Calculated properties

Calculations on RbPtF6 in R-3m with DFT-r2SCAN yield an average nearest-neighbor distance ⟨d_NN⟩ of 2.026 Å.
With DFT-PBEsol, we obtain for AgZrPd2 in P4/mmm (on the lattice of MgZrPd2) an average nearest-neighbor distance ⟨d_NN⟩ of 2.805 Å and a ⟨d_NN⟩ (Ag site, 8-fold coordination) of 2.807 Å.
With DFT-PBEsol, we obtain for RbIO3 in Pmn21 (remark: doubtful) an average nearest-neighbor distance ⟨d_NN⟩ of 2.077 Å.
With DFT-r2SCAN, we obtain for SrLaAuSTe2 in Cmcm (+1.6% biaxial strain in the (001) plane, other dimensions held) an average nearest-neighbor distance ⟨d_NN⟩ of 2.828 Å, a minimum first-shell distance around Au of 2.677 Å and a largest Au–ligand distance in the first coordination shell of 2.772 Å.